Ga2InTlPd8Nb4 (Fmmm, No. 69) by optB88-vdW => density of states within about 0.4 eV of the Fermi level 0.661 states/eV per atom
Au4Sr2Ge3As (C222, No. 21), Pb(Ge) (4-fold site), 1 in 9 by HISS => density of states within about 0.4 eV of the Fermi level 0.306 states/eV per atom
In6Se3S5 (Cm, No. 8) by r2SCAN => density of states within about 0.4 eV of the Fermi level 0.314 states/eV per atom, shear modulus (Hill average) 9.30 GPa, Young's modulus (Hill average) 26.38 GPa, energy of mixing from In3S4 and In3Se4 in the Fd-3m structure 5.252 meV/atom, Poisson's ratio (Hill average) 0.419, longitudinal speed of sound in a polycrystal 3.618 km/s
Y8C4Bi (C2/m, No. 12), neutral Y(i), 26-atom cell by HSE06 => density of states within about 0.4 eV of the Fermi level 0.577 states/eV per atom
Ta5C2N3 (P-6m2), neutral N interstitial, 40-atom cell by HLE17 => density of states within about 0.4 eV of the Fermi level 0.293 states/eV per atom
Ta2BaKO6 (Fm-3m, No. 225), neutral N(i), 30-atom cell by PBEsol => density of states within about 0.4 eV of the Fermi level 0.154 states/eV per atom
IrTaHf2 (P4/mmm, No. 123) by HSE03 => density of states within about 0.4 eV of the Fermi level 0.693 states/eV per atom
Ni4ZrP2 (P42/mnm, No. 136), neutral v(Zr), 28-atom cell by AM05 => density of states within about 0.4 eV of the Fermi level 0.694 states/eV per atom
Fe6Co2PdPtNi6 (Fmm2) by GAM => density of states within about 0.4 eV of the Fermi level 0.838 states/eV per atom, spin polarisation near the Fermi level -68.09 %, largest spin moment on one atom 3.106 μB
NiNbB2 (Pnma, No. 62), Al(Ni), 25% Al by LDA => density of states within about 0.4 eV of the Fermi level 0.311 states/eV per atom
anti-NiAs-type niobium nitride by rev-vdW-DF2 => density of states within about 0.4 eV of the Fermi level 0.214 states/eV per atom
V6MoAl (Pm-3), In substituting for Al, 1 in 4 by r²SCAN+D3(BJ)-ATM => density of states within about 0.4 eV of the Fermi level 0.989 states/eV per atom
La8AsSe4S3 (R-3m) by PBEsol => density of states within about 0.4 eV of the Fermi level 0.513 states/eV per atom
Mo2Ru2CN (Pm), neutral Mo vacancy (next to 2 C and 1 N), 36-atom cell by PBEsol (remark: doubtful: it relaxed to a cell whose proportions differ from the given one's by over 8%) => density of states within about 0.4 eV of the Fermi level 0.654 states/eV per atom
Sc4Pd2CuGa (R-3m), Al substituting for Ga, 1 in 4 by r²SCAN+D3(BJ) => density of states within about 0.4 eV of the Fermi level 0.600 states/eV per atom
Y6SiTe3S2 (C2/m, No. 12), neutral Si(Te) (site 2 of 2), 36-atom cell by SG4 => density of states within about 0.4 eV of the Fermi level 0.365 states/eV per atom